Compound  System  Functional  Remark  Result
the aqueous cleavage of the Zr-O bond of Zr(OH)3-OZr(OH)3 (a cluster model of ZrO2) by HF2⁻ with NH4⁺  3 further explicit waters, etchant at 1 mol/L, its parts already together, a path on which the metal first binds the new group  r2SCAN-D4/SMD//B3LYP-D4  this method missed its lab check; the change with temperature is unreliable; rough, as its top isn't a saddle; the metal has fewer neighbors than in many solids, so may react far more easily than its film; the metal may hold too few waters; ωB97M-V's barriers on metals are below measured ones; forms with a further bridge, which can be much lower, were left out  log10 of the Eyring rate per bond in s⁻¹ (80 °C, 1 mol/L of preassociated etchant) 5.9
the aqueous cleavage of the Si-O bond of Si(OH)2-O in the ring Si(OH)2O(SiH2O)4 (a cluster model of SiO2) by HF2⁻  3 further explicit waters, etchant at 1 mol/L, associative path  LC-ωPBE-D3(BJ)/SMD//B3LYP-D4  this method missed its lab check; the change with temperature is unreliable  log10 of the Eyring rate per bond in s⁻¹ (80 °C, 1 mol/L of etchant) 3.2
Si-Si bond cleavage in Si(OH)3-SiH2OH (a cluster model of silicon) by HF in aqueous solution  3 additional explicit water molecules, 1 M etchant, associative mechanism  LC-ωPBE-D3(BJ)/SMD//B3LYP-D4  this method missed its lab check; the change with temperature is unreliable  log10 of the Eyring rate per bond in s⁻¹ (80 °C, 1 mol/L of etchant) -3.4
breaking of the Si-O bond in a cluster model of SiO2, Si(OH)F2-OSiH3, on reaction with F⁻ in the aqueous phase  no further explicit waters, etchant at 1 mol/L, associative path  ωB97M-V/C-PCM//B3LYP-D4  this method missed its lab check; the change with temperature is unreliable; with so few waters the separated reactants lie too high, so the etchant seems too reactive  log10 of the Eyring rate per bond in s⁻¹ (80 °C, 1 mol/L of etchant) -1.2
rupture of the Si–O bond of Si(OH)F2-OSiH3 (a molecular model of SiO2) on attack by acetic acid in water  3 additional explicit water molecules, 1 M etchant, associative mechanism  PBE0-D3(BJ)/SMD//B3LYP-D4  this method missed its lab check; the change with temperature is unreliable  log10 of the Eyring rate per bond in s⁻¹ (80 °C, 1 mol/L of etchant) -0.1
aqueous cleavage of the In-O bond of In(OH)2(H2O)-OZn(OH)(H2O)2 (a cluster model of an oxide of In, Ga, Zn or Sn, such as IGZO or ITO) by HCl  explicit solvation by 3 extra waters, 1 molar etchant in preassociated form, bond from metal to entering group formed first  PBE0-D3(BJ)/SMD//B3LYP-D4  this method missed its lab check; the change with temperature is unreliable; the metal has fewer neighbors than in many solids, so may react far more easily than its film; the metal may hold too few waters; ωB97M-V's barriers on metals are below measured ones; forms with a further bridge, which can be much lower, were left out  log10 of the Eyring rate per bond in s⁻¹ (80 °C, 1 mol/L of preassociated etchant) 9.2
the aqueous cleavage of the Si-O bond of Si(OH)3-OSiH3 (a cluster model of SiO2) by F⁻ with NH4⁺  3 further explicit waters, etchant at 1 mol/L, its parts already together, associative path  LC-ωPBE-D3(BJ)/SMD//B3LYP-D4  this method missed its lab check; the change with temperature is unreliable  log10 of the Eyring rate per bond in s⁻¹ (80 °C, 1 mol/L of preassociated etchant) 1.1
the aqueous cleavage of the Si-N bond of Si(OH)3-NHSi(CH3)3 (a cluster model of SiCN) by F⁻  3 further explicit waters, etchant at 1 mol/L, associative path  LC-ωPBE-D3(BJ)/SMD//B3LYP-D4  this method missed its lab check; the change with temperature is unreliable; ωB97M-V's Si-N barriers are far below those from measured etch rates  log10 of the Eyring rate per bond in s⁻¹ (80 °C, 1 mol/L of etchant) 0.0
the aqueous oxidation of the Si-H bond of SiH3-H by peracetic acid  3 further explicit waters, etchant at 1 mol/L, one-step oxidation  PBE0-D3(BJ)/SMD//B3LYP-D4  this method missed its lab check; the change with temperature is unreliable  log10 of the Eyring rate per bond in s⁻¹ (80 °C, 1 mol/L of etchant) -5.9
wet-etch step in which aqueous HF2⁻ breaks the Ge-Si bond of the SiGe cluster model Ge(SiH3)(OH)2-SiH3  no further explicit waters, etchant at 1 mol/L, associative path  LC-ωPBE-D3(BJ)/SMD//B3LYP-D4  this method missed its lab check; the change with temperature is unreliable; with so few waters the separated reactants lie too high, so the etchant seems too reactive; ωB97M-V's barriers for Ge and SiGe are far above those from measured etch rates  log10 of the Eyring rate per bond in s⁻¹ (80 °C, 1 mol/L of etchant) -8.3
aqueous Ta-O scission with HF as the etching species (TaO(OH)2-OTaO(OH)2 cluster for Ta2O5)  plus 3 explicit H2O, etchant conc. 1 M, route beginning with attachment of the incoming group to the metal  PBE0-D3(BJ)/SMD//B3LYP-D4  this method missed its lab check; the change with temperature is unreliable; the metal has fewer neighbors than in many solids, so may react far more easily than its film; the metal may hold too few waters; ωB97M-V's barriers on metals are below measured ones; forms with a further bridge, which can be much lower, were left out  log10 of the Eyring rate per bond in s⁻¹ (80 °C, 1 mol/L of etchant) 0.5
aqueous cleavage of the Si-Si bond of Si(OH)-Si under the dimer of a nine-atom cage cut from Si(100) and capped with H (a cluster model of silicon) by HF  3 additional explicit water molecules, 1 M etchant, associative mechanism  ωB97M-V/C-PCM//B3LYP-D4  this method missed its lab check; the change with temperature is unreliable  log10 of the Eyring rate per bond in s⁻¹ (80 °C, 1 mol/L of etchant) -1.3
HF2⁻-mediated Si–N bond breaking in the Si(NHSiH3)F2-NHSiH3 cluster model of silicon nitride in water  3 additional explicit water molecules, 1 M etchant, associative mechanism  ωB97M-V/C-PCM//B3LYP-D4  this method missed its lab check; the change with temperature is unreliable; ωB97M-V's Si-N barriers are far below those from measured etch rates  log10 of the Eyring rate per bond in s⁻¹ (80 °C, 1 mol/L of etchant) 6.2
OH⁻ attack on SiH(SiH3)2–F (molecular model of silicon after a halogen etch) in water with rupture of the Si–F bond  3 additional explicit water molecules, 1 M etchant, associative mechanism  r2SCAN-D4/SMD//B3LYP-D4  this method missed its lab check; the change with temperature is unreliable; rough, as its top isn't a saddle  log10 of the Eyring rate per bond in s⁻¹ (80 °C, 1 mol/L of etchant) 6.5
the aqueous cleavage of the Si-N bond of SiF3-NH2 (a cluster model of silicon nitride) by HF with H3O⁺  3 further explicit waters, etchant at 1 mol/L, its parts already together, associative path  DLPNO-CCSD(T)/CBS//B3LYP-D4 plus ωB97M-V/SMD solvation  this method missed its lab check; the change with temperature is unreliable; ωB97M-V's Si-N barriers are far below those from measured etch rates  log10 of the Eyring rate per bond in s⁻¹ (80 °C, 1 mol/L of preassociated etchant) 2.2
the aqueous cleavage of the Si-O bond of Si(OSiH3)(OH)2-OSiH3 (a cluster model of SiO2) by H2PO4⁻  3 further explicit waters, etchant at 1 mol/L, associative path  LC-ωPBE-D3(BJ)/SMD//B3LYP-D4  this method missed its lab check; the change with temperature is unreliable  log10 of the Eyring rate per bond in s⁻¹ (80 °C, 1 mol/L of etchant) 3.1; log10 of the Eyring rate per bond in s⁻¹ (160 °C, 1 mol/L of etchant) 2.9
the aqueous cleavage of the Si-O bond of Si(OSiH3)2(OCH3)-OSiH3 (a cluster model of SiO2) by OH⁻  3 further explicit waters, etchant at 1 mol/L, associative path  r2SCAN-D4/SMD//B3LYP-D4  this method missed its lab check; the change with temperature is unreliable  log10 of the Eyring rate per bond in s⁻¹ (80 °C, 1 mol/L of etchant) 3.6
aqueous Ge-Si oxidation by CH3CO3H (SiGe cluster model: GeH(GeH3)(SiH3)-SiH3)  3 additional explicit water molecules, 1 M etchant, single-step oxidation  LC-ωPBE-D3(BJ)/SMD//B3LYP-D4  this method missed its lab check; the change with temperature is unreliable; ωB97M-V's barriers for Ge and SiGe are far above those from measured etch rates  log10 of the Eyring rate per bond in s⁻¹ (80 °C, 1 mol/L of etchant) -7.6
aqueous cleavage of the Si-Br bond of Si(SiH3)3-Br (a cluster model of silicon after a halogen's etch) by HO2⁻ (keeping its O-O bond)  3 additional explicit water molecules, 1 M etchant, associative mechanism  r2SCAN-D4/SMD//B3LYP-D4  this method missed its lab check; the change with temperature is unreliable; rough, as its top isn't a saddle  log10 of the Eyring rate per bond in s⁻¹ (80 °C, 1 mol/L of etchant) 6.8
aqueous cleavage of the Si-Si bond of SiH-Si at a corner of a ten-atom cage cut from silicon and capped with H, as on a (111) face (a cluster model of silicon) by water  extra explicit H2O: 3, medium: pure water, mechanism: associative  PBE0-D3(BJ)/SMD//B3LYP-D4  this method missed its lab check; the change with temperature is unreliable  log10 of the Eyring rate per bond in s⁻¹ (80 °C, in pure water) -7.9; log10 of the Eyring rate per bond in s⁻¹ (160 °C, in pure water) -5.6
splitting of the germanium model compound Ge(GeH3)2(OH)-GeH3 at the Ge-Ge bond by the OH⁻ anion in water  3 additional explicit water molecules, 1 M etchant, associative mechanism  ωB97M-V/C-PCM//B3LYP-D4  this method missed its lab check; the change with temperature is unreliable; ωB97M-V's barriers for Ge and SiGe are far above those from measured etch rates  log10 of the Eyring rate per bond in s⁻¹ (80 °C, 1 mol/L of etchant) 0.1
Ge-H bond oxidation by H2O2 in water (SiGe cluster model GeH2(SiH3)-H)  3 additional explicit water molecules, 1 M etchant, single-step oxidation  DLPNO-CCSD(T)/CBS//B3LYP-D4 plus ωB97M-V/SMD solvation  this method missed its lab check; the change with temperature is unreliable; B3LYP-D4 and ωB97M-V disagree, so the saddle may be misplaced; ωB97M-V's barriers for Ge and SiGe are far above those from measured etch rates  log10 of the Eyring rate per bond in s⁻¹ (80 °C, 1 mol/L of etchant) -9.1
aqueous cleavage of the Sn-O bond of Sn(OH)3-OGa(OH)2(H2O) (a cluster model of an oxide of In, Ga, Zn or Sn, such as IGZO or ITO) by F⁻  plus 3 explicit H2O, etchant conc. 1 M, route beginning with attachment of the incoming group to the metal  LC-ωPBE-D3(BJ)/SMD//B3LYP-D4  this method missed its lab check; the change with temperature is unreliable; the metal has fewer neighbors than in many solids, so may react far more easily than its film; the metal may hold too few waters; ωB97M-V's barriers on metals are below measured ones; forms with a further bridge, which can be much lower, were left out  log10 of the Eyring rate per bond in s⁻¹ (80 °C, 1 mol/L of etchant) 5.7
aqueous reaction between the OH⁻ anion and SiH3-Br that breaks the Si–Br bond  direct reaction in 1 M etchant without forming an adduct, 3 extra explicit solvent waters  PBE0-D3(BJ)/SMD//B3LYP-D4  this method missed its lab check; the change with temperature is unreliable; rough, as its top isn't a saddle  log10 of the Eyring rate per bond in s⁻¹ (80 °C, 1 mol/L of etchant) 7.1
breaking of the In-O bond in a cluster model of In2O3, In(OH)2(H2O)-OIn(OH)2(H2O), on reaction with Cl⁻ in the aqueous phase  plus 3 explicit H2O, etchant conc. 1 M, route beginning with attachment of the incoming group to the metal  PBE0-D3(BJ)/SMD//B3LYP-D4  this method missed its lab check; the change with temperature is unreliable; the metal has fewer neighbors than in many solids, so may react far more easily than its film; the metal may hold too few waters; ωB97M-V's barriers on metals are below measured ones; forms with a further bridge, which can be much lower, were left out  log10 of the Eyring rate per bond in s⁻¹ (80 °C, 1 mol/L of etchant) 7.7
Si–O bond-breaking step in the wet etching of SiO2 (modeled by the Si(OSiH3)(OH)2-OSiH3 cluster) by aqueous HF with acetic acid  3 additional explicit water molecules, 1 M preassociated etchant, associative pathway  ωB97M-V/C-PCM//B3LYP-D4  this method missed its lab check; the change with temperature is unreliable  log10 of the Eyring rate per bond in s⁻¹ (80 °C, 1 mol/L of preassociated etchant) 1.5
Ga–As bond oxidation in Ga(OH)2(H2O)-AsH2 (GaAs cluster model) by aqueous H2O2  1 further explicit water, etchant at 1 mol/L, multistep oxidation  PBE0-D3(BJ)/SMD//B3LYP-D4  this method missed its lab check; the change with temperature is unreliable; B3LYP-D4 and ωB97M-V disagree, so the saddle may be misplaced; the metal has fewer neighbors than in many solids, so may react far more easily than its film; the metal may hold too few waters; ωB97M-V's barriers on metals are below measured ones  log10 of the Eyring rate per bond in s⁻¹ (80 °C, 1 mol/L of etchant) -1.8
the aqueous cleavage of the Si-Cl bond of Si(SiH3)3-Cl (a cluster model of silicon after a halogen's etch) by HF  3 further explicit waters, etchant at 1 mol/L, associative path  r2SCAN-D4/SMD//B3LYP-D4  this method missed its lab check; the change with temperature is unreliable; rough, as its top isn't a saddle; a lower path may exist  log10 of the Eyring rate per bond in s⁻¹ (80 °C, 1 mol/L of etchant) 2.1
the aqueous cleavage of the Si-C bond of Si(OSiH3)2(OH)-CH3 (a cluster model of a low-k organosilicate) by F⁻  3 further explicit waters, etchant at 1 mol/L, associative path  PBE0-D3(BJ)/SMD//B3LYP-D4  this method missed its lab check; the change with temperature is unreliable  log10 of the Eyring rate per bond in s⁻¹ (80 °C, 1 mol/L of etchant) -14.0
oxidation in water of the germanium–hydrogen bond of GeH(GeH3)2-H, a cluster representing germanium, by H2O2  6 additional explicit water molecules, 1 M etchant, single-step oxidation  PBE0-D3(BJ)/SMD//B3LYP-D4  this method missed its lab check; the change with temperature is unreliable; B3LYP-D4 and ωB97M-V disagree, so the saddle may be misplaced; ωB97M-V's barriers for Ge and SiGe are far above those from measured etch rates  log10 of the Eyring rate per bond in s⁻¹ (80 °C, 1 mol/L of etchant) -7.3
the aqueous cleavage of the Si-H bond of SiF3-H by water  3 further explicit waters, in pure water, associative path  ωB97M-V/C-PCM//B3LYP-D4  this method missed its lab check; the change with temperature is unreliable  log10 of the Eyring rate per bond in s⁻¹ (80 °C, in pure water) 1.2; log10 of the Eyring rate per bond in s⁻¹ (160 °C, in pure water) 1.9
acid hydrolysis of the B–F bond in [B(OH)2F–F]⁻ by H3O⁺ in aqueous solution  reactants plus 3 explicit H2O, etchant conc. 1 M, dissociative mechanism  PBE0-D3(BJ)/SMD//B3LYP-D4  this method missed its lab check; the change with temperature is unreliable  log10 of the Eyring rate per bond in s⁻¹ (80 °C, 1 mol/L of etchant) 4.9; log10 of the Eyring rate per bond in s⁻¹ (160 °C, 1 mol/L of etchant) 4.6